DFT results

* the gas-phase dissociative electron attachment e⁻ + MoCl4(NH2) → MoCl3(NH2) + Cl⁻: r2SCAN-D4//ωB97X-D3(BJ) (remark: not checked against measurements) 0 K thermochemical limit for the reaction -0.83 eV
* gas-phase dissociative ionization e⁻ + AlCl2(OiPr) → AlCl2 + OiPr⁺ (rearranged) + 2 e⁻: CCSD(T)//ωB97X-D3(BJ) (remark: not checked against measurements) 0 K thermochemical limit for the reaction 10.68 eV
* reaction NO2(g) + e⁻ → NO⁺(g) + O(g) + 2e⁻: PBE0-D3(BJ)//ωB97X-D3(BJ) (remark: not checked against measurements) 0 K thermochemical limit for the reaction 12.94 eV
* reaction SiCl2(thf)(g) + e⁻ → SiCl(thf)(g) + Cl⁻(g), thf: tetrahydrofuran: r2SCAN-D4//ωB97X-D3(BJ) (remark: not checked against measurements) 0 K thermochemical limit for the reaction 0.82 eV
* Br-loss channel forming GaF2⁻ in DEA to gaseous GaF2Br: CCSD(T)//ωB97X-D3(BJ) (remark: not checked against measurements) 0 K thermochemical limit for the reaction 0.70 eV
* gas-phase dissociative electron attachment e⁻ + FeCp(NH2) → Fe(NH2)⁻ + Cp: ωB97M-V//ωB97X-D3(BJ) (remark: not checked against measurements) 0 K thermochemical limit for the reaction 2.68 eV
* the gas-phase dissociative ionization e⁻ + Ru(allyl)Cl(CO)3 → RuCl(CO)3⁺ + allyl + 2 e⁻: ωB97M-V//ωB97X-D3(BJ) (remark: not checked against measurements) 0 K thermochemical limit for the reaction 10.62 eV
* gas-phase ion-pair formation e⁻ + BCl(NEt2) → B(NEt2)⁺ + Cl⁻ + e⁻: ωB97M-V//ωB97X-D3(BJ) (remark: not checked against measurements) 0 K thermochemical limit for the reaction 8.09 eV